DFT results

DFT-r2SCAN run on Sr₃Cu₉Si₂ in No. 71 finished: plasma energy = 4.21 eV, rms band velocity at the Fermi level = 5.99 ×10⁵ m/s, ρ_0λ product = 17.6 ×10⁻¹⁶ Ω m², lowest plasma frequency ω_p = 2.42 eV, highest plasma frequency ω_p in any direction = 4.95 eV, product of resistivity and electron mean free path along the most favourable axis = 13.0 ×10⁻¹⁶ Ω m²
DFT-r2SCAN run on ScZnGaSi in No. 47 finished: plasma energy = 6.75 eV, rms band velocity at the Fermi level = 8.62 ×10⁵ m/s, ρ_0λ product = 10.0 ×10⁻¹⁶ Ω m², lowest plasma frequency ω_p = 6.47 eV, highest plasma frequency ω_p in any direction = 7.15 eV, product of resistivity and electron mean free path along the most favourable axis = 8.97 ×10⁻¹⁶ Ω m²
r2SCAN+rVV10 run on NaAg₂OsCl₈ in No. 10 finished: plasma energy = 0.49 eV, rms band velocity at the Fermi level = 1.16 ×10⁵ m/s, ρ_0λ product = 257 ×10⁻¹⁶ Ω m², lowest plasma frequency ω_p = 0.36 eV, highest plasma frequency ω_p in any direction = 0.58 eV, product of resistivity and electron mean free path along the most favourable axis = 193 ×10⁻¹⁶ Ω m²
DFT-r2SCAN run on CaMgAl₃ in No. 119 finished: plasma energy = 4.37 eV, rms band velocity at the Fermi level = 8.51 ×10⁵ m/s, ρ_0λ product = 22.7 ×10⁻¹⁶ Ω m², lowest plasma frequency ω_p = 2.96 eV, highest plasma frequency ω_p in any direction = 4.93 eV, product of resistivity and electron mean free path along the most favourable axis = 18.1 ×10⁻¹⁶ Ω m²
DFT-r2SCAN run on Cu₆InAl₆ in No. 71 finished: plasma energy = 6.57 eV, rms band velocity at the Fermi level = 8.27 ×10⁵ m/s, ρ_0λ product = 10.1 ×10⁻¹⁶ Ω m², lowest plasma frequency ω_p = 6.27 eV, highest plasma frequency ω_p in any direction = 6.79 eV, product of resistivity and electron mean free path along the most favourable axis = 9.45 ×10⁻¹⁶ Ω m²
DFT-r2SCAN run on ScMo₆S₈ in No. 1 finished: plasma energy = 1.25 eV, rms band velocity at the Fermi level = 1.46 ×10⁵ m/s, ρ_0λ product = 48.6 ×10⁻¹⁶ Ω m², lowest plasma frequency ω_p = 1.13 eV, highest plasma frequency ω_p in any direction = 1.35 eV, product of resistivity and electron mean free path along the most favourable axis = 43.6 ×10⁻¹⁶ Ω m²
DFT-r2SCAN run on Ti₃SiN₄ in No. 221 finished: plasma energy = 5.80 eV, rms band velocity at the Fermi level = 4.93 ×10⁵ m/s, ρ_0λ product = 8.13 ×10⁻¹⁶ Ω m²
DFT-r2SCAN run on Mg₄Pt₅Sn₆ in No. 160 finished: plasma energy = 5.75 eV, rms band velocity at the Fermi level = 8.33 ×10⁵ m/s, ρ_0λ product = 12.9 ×10⁻¹⁶ Ω m², lowest plasma frequency ω_p = 4.89 eV, highest plasma frequency ω_p in any direction = 6.14 eV, product of resistivity and electron mean free path along the most favourable axis = 11.2 ×10⁻¹⁶ Ω m²
DFT-r2SCAN run on Rb₄PbPa₃O₁₂ in No. 229 finished: plasma energy = 1.58 eV, rms band velocity at the Fermi level = 1.72 ×10⁵ m/s, ρ_0λ product = 38.1 ×10⁻¹⁶ Ω m², spin polarization of the current = -96 %
DFT-r2SCAN run on TiSiS in No. 129 finished: plasma energy = 2.26 eV, rms band velocity at the Fermi level = 3.75 ×10⁵ m/s, ρ_0λ product = 39.4 ×10⁻¹⁶ Ω m², lowest plasma frequency ω_p = 0.97 eV, highest plasma frequency ω_p in any direction = 2.68 eV, product of resistivity and electron mean free path along the most favourable axis = 28.8 ×10⁻¹⁶ Ω m²
DFT-r2SCAN run on Mg17IrZn11 in Cm finished: plasma energy = 4.00 eV, rms band velocity at the Fermi level = 6.15 ×10⁵ m/s, ρ_0λ product = 19.9 ×10⁻¹⁶ Ω m², lowest plasma frequency ω_p = 3.90 eV, highest plasma frequency ω_p in any direction = 4.15 eV, product of resistivity and electron mean free path along the most favourable axis = 18.3 ×10⁻¹⁶ Ω m²
DFT-r2SCAN run on YAuSi in No. 187 finished: plasma energy = 4.57 eV, rms band velocity at the Fermi level = 5.79 ×10⁵ m/s, ρ_0λ product = 15.1 ×10⁻¹⁶ Ω m², lowest plasma frequency ω_p = 4.43 eV, highest plasma frequency ω_p in any direction = 4.63 eV, product of resistivity and electron mean free path along the most favourable axis = 14.0 ×10⁻¹⁶ Ω m²
DFT-r2SCAN run on ScHfRhZn in P4mm finished: plasma energy = 4.41 eV, rms band velocity at the Fermi level = 4.18 ×10⁵ m/s, ρ_0λ product = 11.9 ×10⁻¹⁶ Ω m², lowest plasma frequency ω_p = 3.88 eV, highest plasma frequency ω_p in any direction = 4.65 eV, product of resistivity and electron mean free path along the most favourable axis = 10.6 ×10⁻¹⁶ Ω m²
DFT-r2SCAN run on Fe₃Ni₈ in No. 12 finished: plasma energy = 5.76 eV, rms band velocity at the Fermi level = 4.09 ×10⁵ m/s, ρ_0λ product = 9.95 ×10⁻¹⁶ Ω m², lowest plasma frequency ω_p = 5.68 eV, highest plasma frequency ω_p in any direction = 5.86 eV, product of resistivity and electron mean free path along the most favourable axis = 9.39 ×10⁻¹⁶ Ω m²
r2SCAN+U run on Ba₂Ti₂O₅ in No. 123 finished: plasma energy = 1.39 eV, rms band velocity at the Fermi level = 2.87 ×10⁵ m/s, ρ_0λ product = 75.1 ×10⁻¹⁶ Ω m², lowest plasma frequency ω_p = 0.49 eV, highest plasma frequency ω_p in any direction = 1.67 eV, product of resistivity and electron mean free path along the most favourable axis = 52.8 ×10⁻¹⁶ Ω m²
DFT-r2SCAN run on AgPdTe in No. 129 finished: plasma energy = 4.46 eV, rms band velocity at the Fermi level = 5.89 ×10⁵ m/s, ρ_0λ product = 14.7 ×10⁻¹⁶ Ω m², lowest plasma frequency ω_p = 4.30 eV, highest plasma frequency ω_p in any direction = 4.54 eV, product of resistivity and electron mean free path along the most favourable axis = 14.3 ×10⁻¹⁶ Ω m²